Calculated properties

| crystal | case | method | remark | result |
|---|---|---|---|---|
| amorphous Al2O3 on amorphous In3GaZn2O8 | O vacancy with added H (charge +3; 4.7 Å into the amorphous Al2O3 from the interface; nearest its centre are H at 0.0 Å, O at 1.0 Å and O at 2.1 Å) in a stack | PBEsol on HSE06 geometries | atoms' shifts narrowly missed their lab check; one small model of the interface; includes a wider rearrangement of the stack; atoms move off their sites; the passivant doesn't stay bonded at the defect | defect-induced O 1s BE shift in the initial-state approximation (one atom, 2.9 Å from the defect center) 0.63 eV; defect-induced initial-state O 1s binding-energy shift for one atom 3.1 Å from the defect center (lower-valued of 2 site types at that distance) 0.15 eV; initial-state ΔBE(O 1s) due to the defect (single atom, higher ΔBE of 2 site types 3.1 Å from defect center) 0.27 eV; defect-induced Al 2p BE shift in the initial-state approximation (one atom, 3.1 Å from the defect center) 0.36 eV; defect-induced Al 2p BE shift in the initial-state approximation (one atom, 3.2 Å from the defect center) 0.75 eV; defect-induced O 1s BE shift in the initial-state approximation (one atom, 3.3 Å from the defect center) 0.33 eV |
| gaseous MgO | name: magnesium monoxide | binary-encounter-Bethe (BEB) theory on G0W0 levels//ωB97X-D3(BJ) | not checked against measurements; spin-contaminated | total ionisation cross section σ_ion for 50 eV electrons 4.79 Å²; total ionisation cross section σ_ion for 70 eV electrons 4.83 Å²; total ionisation cross section σ_ion for 100 eV electrons 4.55 Å²; total ionisation cross section σ_ion for 200 eV electrons 3.52 Å²; total ionisation cross section σ_ion for 500 eV electrons 2.05 Å²; total ionisation cross section σ_ion for 1000 eV electrons 1.24 Å² |